First-principles data

Q: What does DFT (r2SCAN) give for SrGa2Al6 (P4/mmm)?
A: The density of states N(E) averaged over approximately E_F ± 0.4 eV is 0.390 states/eV per atom.

Q: What does DFT (PBEsol) give for Pd replacing Cu in SrCuGe (P2_13) (1/8 substitution) (remark: doubtful: the average over energy may be far from the value at the Fermi level itself, and can even change the other way)?
A: The density of states N(E) averaged over approximately E_F ± 0.4 eV is 0.481 states/eV per atom.